Simulation summary

clean Mo(110) surface, surface Mo atom (bonded to 10 Mo, and to F of the adsorbate; level with the adsorbate-free surface's top heavy atom; one of 6 alike) beside reacted NF3 (split into N (on Mo) and 3 × F (on Mo)), surface concentration Γ = 0.89 nm⁻² by r²SCAN on r²SCAN+rVV10 geometries (remark: other products may be lower) => ground-state Bader charge of Mo 0.20 e, Bader charge on Mo in the core-hole state, including the charge of the hole -0.22 e, highest minus lowest initial-state Mo 3d5/2 core-level shift (CLS) among like atoms 0.09 eV